DFT results

Compound  Space group  Theory  Calculated band gap [eV]  experimental value
SrNbO2N  P4mm  HSE06 hybrid DFT  2.99  SrNbO2N (perovskite): optical gap 1.8 eV (powder, approximate value)